{"formula": "RhNiP", "sg": "P-62m", "xc": "r²SCAN", "computed band gap [eV]": 0.0}
{"formula": "ZrSe3 (zirconium triselenide)", "sg": "P2_1/m", "case": "under uniaxial strain of +2% in the [010] direction", "measured": "unstrained ZrSe3 (ZrSe3 type, P21/m): optical gap = 1.25 eV", "xc": "HSE06+D3(BJ)", "computed band gap [eV]": 0.8}
{"formula": "YZr3", "sg": "P63/mmc", "xc": "optB88-vdW", "computed band gap [eV]": 0.0}
{"formula": "In3Te4", "sg": "R-3m", "case": "-1% biaxial strain in the (0001) plane", "xc": "rVV10", "computed band gap [eV]": 0.0}
{"formula": "ordered Ga0.2Al0.8N", "sg": "Imm2", "xc": "GGA-PBEsol", "computed band gap [eV]": 3.1}
{"formula": "ordered In0.75Al0.25P0.5Sb0.5", "sg": "Pm", "xc": "HSE12s", "computed band gap [eV]": 0.6}
{"formula": "In2S2Se", "sg": "Imm2", "xc": "HSE", "computed band gap [eV]": 1.2}
{"formula": "GaAl2BN4", "sg": "I-42m", "case": "ε_biax = -3% in the (001) plane", "xc": "r²SCANh", "computed band gap [eV]": 4.6}
{"formula": "AsS2", "sg": "C2/m", "case": "lattice fixed to that of SbS2", "xc": "PBEsol+D3(BJ)", "computed band gap [eV]": 0.8}
{"formula": "ordered Ba0.5Ca0.5AgP", "sg": "P-3m1", "xc": "HISS+SOC", "computed band gap [eV]": 0.8}
{"formula": "RuGa2", "sg": "Fddd", "case": "at a pressure of 4.5 GPa", "measured": "RuGa2 (Fddd) at ambient pressure: band gap = 0.42 eV (thermal gap)", "xc": "HSE", "computed band gap [eV]": 0.6}
{"formula": "ZrRuAl2", "sg": "F-43m", "xc": "HSE", "computed band gap [eV]": 0.7}